Calculated properties

vdW-DF-C09 gives a neutral aluminum vacancy in FeAlF6 (space group R-3, rhombohedral) (cell size N_atoms = 32) a total magnetic moment per cell of 17 μ_B and a highest spin moment of any atom of 4.158 μ_B.
AM05 gives Sb substituting for Se in TiSn3S6Se2 (space group C2) (1 in 4) (remark: doubtful: it includes the strain energy of another functional's geometry) a ΔE_sub of 1.2 eV.
r²SCANh predicts that Ga9Al17PbP18As9 (space group Imm2, orthorhombic) has a theoretical largest gap near E_F of 0.976 eV and a highest spin moment of any atom of 0.127 μ_B.
evGW0@r²SCAN predicts that InGa3Se3S (space group Pm) has a theoretical lowest direct band-gap energy E_dir of 2.098 eV.
BEEF-vdW predicts that a two-dimensional crystal of W2S3Te (space group C2/m, monoclinic) (2 ML) has a m_e* of 0.46 m_0.
rSCAN gives Pb6Se5Te (space group P-3m1, trigonal) (remark: doubtful) a hole conductivity effective mass (directional harmonic mean) of 0.140 m_0.
PET-OMat-S (machine-learned potential) gives the (1 0 0) LaNiRhSn2 surface (space group P4/nmm, tetragonal) (d_slab = 8.8 Å) a specific surface energy of 1.0 J m-2.
r²SCAN+rVV10 predicts that a two-dimensional crystal of scandium oxychloride (space group Pmmn, orthorhombic) (1L) has an electron affinity χ of 3.9 eV.